First-principles data

Q: What does GGA-PBEsol give for the tetragonal Rh$_2$CoSb (100) surface (7.9 Å film)?
A: The surface energy is 1.97 J/m².

Task: estimate the HISS result for the (110) surface of Nb2Te in C2/m (10.2 Å film) (remark: doubtful: it includes the strain energy of another functional's geometry).
Answer: surface energy 1.39 J/m²

Task: estimate the HSE result for the V$_5$Se$_4$ (101) surface in No. 87 (12.3 Å film) (remark: doubtful: it includes the strain energy of another functional's geometry).
Answer: surface energy 1.18 J/m²

Q: What does HISS give for the InGa$_4$As$_2$Sb$_3$ (100) surface in No. 119 (8.5 Å film) (remark: doubtful: it includes the strain energy of another functional's geometry)?
A: The surface energy is 0.56 J/m².